Q: What does r2SCAN give for Ar migration by the interstitial mechanism in TiSi2 (Fddd) (at rest Ar takes a site of Si and pushes that atom out, with a the shortest axis and c the longest, at the highest saddle for diffusion within the (010) plane, Ar next to 4 Ti and 6 Si, host Si displaced off the lattice sites)?
A: The Ar LVM energy (lowest of 3 modes, fixed host) is 26 meV, the energy quantum of the second-highest of the three localised argon vibrations with the host held fixed is 27 meV and the highest vibrational mode energy ħω of Ar (host atoms fixed) is 35 meV.